Within r2SCAN, a neutral vacancy on the Sb sublattice in Cs₂AuSb (Cmcm) (supercell size: 32 atoms) (remark: doubtful: the moment doesn't fit the electron count, so bands are partly filled on this k-mesh) is found to have a total spin moment ms of the cell of 0.872 μB and a maximum site-projected spin moment of 0.021 μB.
An As-for-Sn substitution (6-fold site) in Sn₃F₈ (P2₁/c) (substitution level 1/12) was studied in LDA, where its total spin moment ms of the cell equals 0.998 μB.